Simulation summary

According to r2SCAN+U, CeVO3 [P21/c, #14] has a mean vibrational wavenumber of the Ce sublattice of 129 1/cm, a mean vibrational wavenumber of the V sublattice of 307 1/cm and a mean vibrational wavenumber of the O sublattice of 400 1/cm.
According to r2SCAN and HSE06, AgB2O4 [I-42d, #122] has a largest longitudinal piezoelectric stress constant of 0.16 C m⁻², a longitudinal d_max of 1.0 pC/N, a highest shear-mode piezoelectric charge coefficient of 2.3 pC/N, a hydrostatic piezoelectric strain coefficient (magnitude) of 0.0 pC/N, a largest longitudinal piezoelectric voltage constant of 15.7 mV m/N and a maximum thickness-mode electromechanical coupling coefficient k_t² of 0.1 %.
At the HSE06 with spin–orbit coupling level, AlTi4N3 MAX phase shows an undoped Seebeck coefficient at 300 K in the density-of-states scattering model of -21 uV/K, an undoped Seebeck coefficient at 600 K in the density-of-states scattering model of -27 uV/K and an undoped Seebeck coefficient at 900 K in the density-of-states scattering model of -26 uV/K.
At the HSE06 with spin–orbit coupling level, electrons in CaGa2Se2S2 [Cccm, #66] shows a Seebeck coefficient S at T = 300 K and doping concentration 1e+18 cm⁻³ of -431 uV/K, a Seebeck coefficient S at T = 300 K and doping concentration 1e+19 cm⁻³ of -250 uV/K, a Seebeck coefficient S at T = 300 K and doping concentration 1e+20 cm⁻³ of -124 uV/K and a Seebeck coefficient S at T = 300 K and doping concentration 1e+21 cm⁻³ of -38 uV/K.